[DFT (LDA)] Mo2S8TiV (P3m1): average DOS within approximately ±0.4 eV of the Fermi level = 0.316 states/eV per atom, maximum local spin moment = 0.000 μB
[DFT (r2SCAN)] CaMg2AsSb (P3m1), neutral Sb vacancy, 45-atom cell, from the pure elements (remark: doubtful): E_f = 3.56 eV